Computed values

transition-state theory on optB88-vdW//r²SCAN+rVV10 gives the reaction O-H* + Ru(EtCp)2 → O-Ru(EtCp)* + EtCpH (Ru(EtCp)2 = bis(ethylcyclopentadienyl)ruthenium) at a full inhibitor layer of (dimethylamino)trimethylsilane (bound by SiMe3(NMe2) + H* → SiC3H9* + C2H7N; 3.1 per nm²) on OH-terminated monoclinic HfO2(-111) (2.3 terminal and 2.3 bridging OH nm⁻²) (1.31 nm² supercell, gas pressure 10 Pa) (remark: not checked against measurements; crowded by its periodic images; from a constrained structure, not a true saddle; with estimated vibrations) a log10 of the rate constant of the reaction from the adsorbed state in s⁻¹ (250 °C) of -45.8.